Calculated properties

According to G0W0@ωB97X-D3(BJ)//ωB97X-D3(BJ), gaseous SiMe2Cl (name: chlorodimethylsilicon) (remark: not checked against measurements) has a binding energy of occupied level 13, counted from the highest, with levels of like energy grouped of 25.0 eV. At the HSE06-D3(BJ)//r2SCAN+rVV10 level, the reaction La* + 3 Cl* + 3 CF3COOH(g) → La vacancy + La(CF3COO)3(g) + 3 HCl(g) at a top La atom (originally bonded to 8 Cl) on LaCl3(10-10) (1.96 nm² cell) (remark: r2SCAN+rVV10 missed its lab check on which materials etch) shows an overall ΔE per removed atom of 4.71 eV. According to harmonic transition-state theory on r2SCAN+rVV10//rev-vdW-DF2, the decomposition of chemisorbed or physisorbed CH₃CHCH to surface-bound CH₃CCH and H on Si/Ti-terminated Ti₅Si₃(0001) (remark: the same calculation in rev-vdW-DF2 missed its lab check on barriers; run without spin, with rev-vdW-DF2's change with spin added; the program warned about an electronic state; no saddle, as the path falls straight to the products) has a log10 of the rate constant of the forward reaction in s⁻¹ at 200 °C of 12.8, a log10 of the rate constant of the forward reaction in s⁻¹ at 300 °C of 12.7, a log10 of the rate constant of the forward reaction in s⁻¹ at 400 °C of 12.6 and a log10 of the reverse rate constant in s⁻¹ at 300 °C, per site at unit coverages of -5.6. At the ωB97M-V//r2SCAN+rVV10 level, ZrCl₄ on a fluorinated rutile GeO₂(110) slab with 5.6 terminal and 5.6 bridging F per square nanometre (molecular adsorbate, areal density 0.93 nm⁻²) (remark: not checked against measurements; depends on the slab's thickness) shows an E_ad (negative values indicate attraction to the surface) of -0.63 eV. At the r²SCAN level, Sn diffusion via vacancies in tungsten (W) (#223) (substitutional on the W site, paired with V_W) shows a q_Bader(Sn) at the transition state of -0.29 e, a transition-state tin magnetic moment of 0 Bohr magnetons, a relaxation volume ΔV_rel at the transition state of -2.7 Å3 and a d_min(Sn-W) at the TS of 2.79 Å. According to r2SCAN+rVV10, the etch step F2(g) → F (on a further Ge and a further Ge) + F (on the site's own Ge), with the surface's Ge-Ge parted (the first reaction of F2 near the Ge-Si back bond of (*Ge)(*Si)GeF2; once the site has reacted with 1 F2) on F-terminated Si₀.₅Ge₀.₅(100)-(2×1) with one F per dimer atom (at a site with one Ge that starts bonded to F at 1.72, F at 1.78, Si at 2.40 and Ge at 2.43 Å, 1.22 nm² cell) (remark: this method missed its lab check on barriers; another bond may react more easily; no saddle was found; one random arrangement of the alloy; the barrier from the intact adsorbed state is unknown) has an activation energy E_a referenced to the path's starting point of 0.00 eV. At the DD-r2SCAN level, the point defect C_{Si} in β-silicon nitride (μ_tot(q = -3) = 1 μB, μ_tot(q = -4) = 0 μB) (remark: one charge is never the lowest (negative U); it has rearranged away from the named sites; the same atoms are lower as another defect; an unsure charge correction; such values missed their lab check) shows a luminescence band width at 0 K for capture of a hole by the defect with charge -4 of 0.64 eV. According to r2SCAN molecular dynamics, one impact of a neutral 25 eV Ar atom on Si(100)-2×1 fully covered by Br-Si-Si-Br dimers (perpendicular impact 0.1 Å from the middle of the biggest gap between the top atoms, trajectory 1.90 Å from Si 1.2 Å under the top and 0.15 Å from Si 2.5 Å under the top, substrate T = 0 K) (remark: the slab is thin for this impact; one trajectory, not a mean) has a largest depth attained by Ar along the inward normal from the uppermost host atom (negative above it) of 4.20 Å.